First-principles data

When Ni5Al3Si7 (C2) is calculated with BEEF-vdW, the mean atomic volume is 13.8 Å³/atom.
When Ho2Mo2C3 (C2/m) is calculated with r²SCAN, the E_form is -0.48 eV/atom.
When interstitial O in Rb6K2Nb2O9 (P-1) is calculated with DFT-LDA, the O–host binding energy for a single guest atom is 1.27 eV, the volume change on inserting one O atom is 19.2 Å^3 and the O-induced change in net cell magnetic moment (one atom added) is 0.00 Bohr magnetons.
When cubic Laves phase LaIr2 (111) (another cut) is calculated with GGA-PBE, the E_surf is 1.64 J/m^2.
When ThCoH4 (P21/m) is calculated with r²SCAN+rVV10, the calculated energy gap is 0.00 eV.
We ran r²SCAN on SrCa2SnO (101) (P4/mmm) and found that its E_surf is 0.88 J/m^2.
We ran PBE-D3 on Si in LAU-type silica with 0 Ge and found that its energy released on binding H2O is 29.3 kJ/mol, its energy released on binding CH3CN is 58.2 kJ/mol and its diameter of the largest sphere that can pass through the pores is 3.3 Å.
We ran PBE on NbN on nitride planes Al·Al·Al·Al·Al·Al·Al·Al·Al·Al·Al·Al on GaN at −2.4% strain, In in channel plane 3 (remark: planes in order from the GaN) and found that its buckling height of the least buckled nitride plane is 0.61 Å.
We ran r²SCAN on Li2RaBaH6 (P63/mmc) and found that its mean atomic volume is 13.4 Å³/atom.
We ran r²SCAN+rVV10 on Ca2(O2)Cl2 (C2/m) and found that its E_form is -2.47 eV/atom.
When Sn solute in Ag under −0.8 GPa at T = 220 °C is calculated with PBEsol barriers and modes in the five-frequency model (remark: positive pressure is hydrostatic tension), the solute diffusion coefficient as log₁₀ D (D in cm²/s) is -18.87.
We ran PET-MAD on Co5Ir3P4 (001) (P-42m) and found that its MLIP transition-state energy for N2 dissociation on MLIP-relaxed structures is 2.11 eV, its ΔE_ads of undissociated N2 (relaxed and computed with an ML potential) is -0.80 eV and its MLIP energy of adjacent coadsorbed N2 fragments (MLIP-relaxed structures) is -0.15 eV.
We ran r²SCAN on 2H-Ag and found that its calculated density is 10.34 g/cm3, its energy above the convex hull of competing phases is 4 meV/atom, its cohesive energy is 2.87 eV/atom and its density of states at the Fermi energy is 0.27 per eV per atom. Experimentally, Ag (Fm-3m) has a density of 10520 kg/m³ (293 K, 99.9% purity) and a cohesive energy of 68 kcal/mol (at 0 K).
When PaC (Pmm2) is calculated with r²SCAN+rVV10, the calculated energy gap is 0.00 eV.
We ran r²SCAN on HoPt2Si2 (P4/nmm) (remark: 4f levels left out) and found that its calculated energy gap is 0.00 eV.
We ran r²SCAN on Gd2O2Se3 (Fmm2) and found that its magnetic moment is 0.00 μB/atom.